Q: What does AK13 give for SnMgAsP (No. 24)?
A: The electron effective mass m* is 0.28 m_0.

Task: estimate the mTASK result for Ca3ZnO4 (calcium zinc oxide) (No. 65).
Answer: electron effective mass m* 0.42 m_0